- CO2 (P42/mnm): r2SCAN+rVV10 electron mass (in the ab plane) 0.64 m_e, electron mass (along c) 0.87 m_e